## WC [P-6m2], N trapped at a vacancy of W, N next to 5 W and 1 C, host C displaced off the lattice sites, including the vacancy's formation, N taken from NH3 with release of H2, removed W referred to the pure element
r²SCAN+rVV10 on rescaled r²SCAN geometries results
remark: not checked against measurements
energy of solution ΔE_sol (ZPE not included): 6.88 eV
solution energy with zero-point vibrational energy (ZPVE) evaluated at the r2SCAN level: 6.46 eV

## interstitial C near the interface of Al2O3 on 4H-SiC(0001), 3.6 Å into the 4H-SiC from interface 2, the C face, (000-1), of 4H-SiC against Al2O3, bonded to 1 C + 3 Si at charge +2, bonded to 1 C + 3 Si at charge -2
r2SCAN meta-GGA results
remark: one site in one model; a metastable level in HSE06; includes a wider rearrangement of the stack; not converged with the cell's size; the same calculation in HSE06 missed its lab check
E(+2/+1) − E_V in terms of the 4H-SiC valence band edge: 0.83 eV
E(+1/0) − E_V in terms of the 4H-SiC valence band edge: 0.55 eV

## bare β-Ga2O3(010), etch step *GaCl2 + HCl(g) → *GaCl2-Cl + H (on 1 O), where Cl is shared with Ga (HCl splitting its H-Cl bond; once the site has reacted with 2 HCl), 1.37 nm² cell
HSE06-D3(BJ)//r²SCAN+rVV10 results
remark: the surface is metastable, as it has a lower form
calculated HOMO–LUMO gap of the thin slab before the step, including surface states: 3.08 eV
slab HOMO energy vs. vacuum before the reaction step: -7.32 eV
slab LUMO energy vs. vacuum before the reaction step: -4.24 eV

## bixbyite yttrium oxide, Ca–H defect pair (Ca_Y–H_i), charge 0, C1 symmetry
RPBE at r²SCAN's lattice results
H–O bond length at the defect: 0.990 angstrom
d(H···O) from the defect H to the closest acceptor it faces: 1.955 angstrom

## 2×1-reconstructed Si(100) surface with each dimer atom capped by a single hydrogen atom, reaction Si-H* + In(acac)3 → Si-In(acac)2* + Hacac (ligand exchange on a hydrogen-ended surface), 1.18 nm² cell
r²SCAN+rVV10 results
remark: not checked against measurements
initial-state adsorption energy ΔE_ads (negative if energetically favourable): -0.78 eV
energy of reaction ΔE_r (reactants and products both separated): -0.15 eV
pre-desorption reaction energy E_rxn (vs. separated reactants): -0.62 eV
desorption energy of the gas-phase product: 0.48 eV

## Ti36Si24O40 (amorphous), melt-quenched
r²SCAN on PBEsol geometries results
remark: its elements have begun to separate, so it may depend on the cell's size; a learned potential made the glass
approximate fraction of the projected DOS at the Fermi energy on Ti atoms: 89 %
approximate fraction of the projected DOS at the Fermi energy on Si atoms: 6 %
approximate fraction of the projected DOS at the Fermi energy on O atoms: 5 %

## cubic indium phosphide [F-43m], Na at the In position (Na_In), net spin 1 μB at charge -1 and 0 μB at charge -2
HSE06 hybrid DFT results
remark: such energies were too low in their lab check
E_em for electron capture at q = -1 (vertical, if radiative): 0.50 eV
vertical optical transition energy for hole ionization at q = -1: 0.85 eV

## wurtzite-type Al0.67Sc0.33N(0001) capacitor with Ti-terminated TiN(111) electrodes at zero bias, 8 cation planes thick, ordered alloy with zigzag chains of the rarer cation, rock-salt TiN strained to fit the film, abrupt single-domain model, with Nb in place of the metal of the electrode's first plane at its top interface, polarized away from the top interface, planes counted from the interface that the polarization points away from
r²SCAN+rVV10 results
remark: not checked against measurements; the electrode is strained by up to 5.6%
Bader charge averaged over the cations in cation plane 7: 2.22 e
Bader charge averaged over the cations in cation plane 8: 1.73 e

## bare (110) surface of RuAl, ordered monolayer of the thiol C6H6S (R-SH → RS* + ½ H2, R = phenyl)
optB88-vdW on rev-vdW-DF2 geometries results
remark: this kind of calculation missed its lab check; r2SCAN+rVV10's magnetism here may be an artefact; at one density or more, a ring has leant over, and binds through its carbons
packing density with the lower energy per molecule (3.19 vs. 3.99): 3.19 molecules/nm²

## the reaction Si2Cl6* → 2 SiCl3* on Si-terminated IrSi(011) (axes b < a < c) precovered with 3.8 PF3 per nm², 1.57 nm² cell
RPBE//rev-vdW-DF2 results
remark: only an estimate, as no saddle converged; the clean surface's value is doubtful; it binds differently on the clean surface
E_TS(covered) − E_TS(clean), both relative to the gas phase: 3.47 eV

## GaAs (F-43m) with Tl on 1.56% of the Ga sites (3.4×10²⁰ cm⁻³), periodic array of neutral dopants, at the undoped r2SCAN lattice, no spin-orbit coupling
r2SCAN meta-GGA results
remark: not checked against measurements
calculated band gap E_g of the undoped host: 0.925 eV
calculated E_g between filled and empty bands (doped supercell, sampled k-points): 0.905 eV

## 3C-gallium phosphide, Te–vacancy defect pair (Te_P–v_Ga), charge +1, spin 3/2, about C3v symmetry, nucleus: P with 3 Ga at 2.35 to 2.37 Å, with the most spin, mean of 3 alike
HSE06 hybrid DFT results
remark: the ground state is unsure
integrated spin magnetization in the atom's Voronoi volume: 0.655 electrons
PAW-sphere s spin population of the atom: 0.022 electrons
PAW-sphere p spin population of the atom: 0.343 electrons
d-projected spin magnetization within the atom's PAW sphere: -0.001 electrons

## the reaction Si2Cl6* → 2 SiCl3* on Si-terminated PtSi(011) (axes b < a < c) precovered with 5.7 Cl per nm², 1.58 nm² cell
RPBE//rev-vdW-DF2 results
remark: the surface itself rearranges; the layer rearranges into a higher form than its reference, and a lower one may exist; a lower path, on which other bonds change too, may exist; the reactant is unbound in this method, so this means little
activation barrier relative to the adsorbed reactant: 6.36 eV

## gaseous Hf(allyl)(NMe2)2, name: (allyl)bis(dimethylamido)hafnium
ωB97M-V//ωB97X-D3(BJ) results
remark: not checked against measurements
EA_adiab: 0.46 eV

## diamond-cubic Ge [Fd-3m], Al on Ge's site next to interstitial F, at the measured lattice, charge 0, C1 but nearly Cs symmetry, local vibrational mode: the 2nd highest of 4, an asymmetric Ge-Al-Ge stretch
DFT (PBEsol) results
remark: the cell may be too small
harmonic frequency calculated in the 64-atom host supercell with one k-point: 396 1/cm

## ruthenium monosilicide (RuSi) [Pm-3m], Li at the Si position (Li_Si), rich limits set by the pure elements or spontaneous vacancies, ignoring other compounds
optB86b-vdW on r²SCAN geometries results
remark: not checked against measurements; may not be converged with the cell's size
dissolution energy of Li from bulk Li (Ru-rich): -1.30 eV
dissolution energy of Li from bulk Li (Si-rich): -0.70 eV